Formula, Symmetry, Case, Theory, Remark, Electron effective mass [m_e], observed
antifluorite K2S, -, -, LDA, -, 0.34, -
rock-salt RbF, Fm-3m, at 1 GPa, PBE, -, 0.47, -
zinc-blende AlAs, F-43m, at 0.5 GPa, r2SCAN, -, 0.31, "AlAs (F-43m) at ambient pressure: electron mass 0.34 m_e (300 K, density-of-states, per valley)"
defect chalcopyrite Ga2ZnS4, -, -, PBE+D4, -, 0.22, -
wurtzite GaP, P63mc, -, PBEsol, -, 0.18, "GaP (F-43m): electron mass 0.25 m_e (n-type, cyclotron mass, B along [100], pulsed-field cyclotron resonance)"
cubic antiperovskite Ca3NSb, -, +0.8% uniaxial strain along [001], TASK, -, 0.26, -
tetragonal ZnCa2P2, "I4/mmm, No. 139", -, PBE, doubtful, 0.77, -
cubic MgLiAs, "F-43m, No. 216", at 5 GPa, PBEsol, -, 0.29, -